Formula; Symmetry; System; Functional; Remark; E_surf [J m⁻²]
RbInP; C2/m; (010) surface, 10.4 Å film; MACE-MPA-0 (machine-learned potential); -; 0.36
Zn5Pd6Hf; Cmmm, No. 65; (010) slab, 12.0 Å thick film; DFT (r2SCAN); -; 1.52
LuFrS2; P63/mmc, No. 194; (11-20) slab, 6.0 Å thick film; HSE12; doubtful: it includes the strain energy of another functional's geometry; 0.56
Cd5S2Se3; R3m, No. 160; (11-20) slab, 8.5 Å thick film; hybrid DFT (HSE06); -; 0.32
YLiS2; I41/amd, No. 141; (101) slab, 9.7 Å thick film; DFT (r2SCAN); -; 0.56
Sn2Ir2Ba; I4/mmm, No. 139; (101) slab, 8.3 Å thick film; PET-MAD-S 1.6 (machine-learned potential); -; 0.99
Mg3Ca; P63/mmc, No. 194; (10-11) slab, 3.9 Å thick film; HISS; doubtful: it includes the strain energy of another functional's geometry; 0.66
Zn4Pd5Sc; P4/mmm, No. 123; (101) slab, 9.3 Å thick film; DFT (r2SCAN); -; 1.58
LaSO; Cmce, No. 64; (110) slab, 10.7 Å thick film; DFT-LDA; doubtful: it includes the strain energy of another functional's geometry; 1.10
Ga2Pd2ScY; P-3m1, No. 164; (10-10) slab, 11.4 Å thick film; DFT (PBEsol); -; 1.86
RhThSb; F-43m, No. 216; (110) slab, 4.7 Å thick film; DFT (PBEsol); -; 1.21
In6Cu7; R-3m, No. 166; (10-11) slab, 13.3 Å thick film; DFT (PBEsol); -; 0.80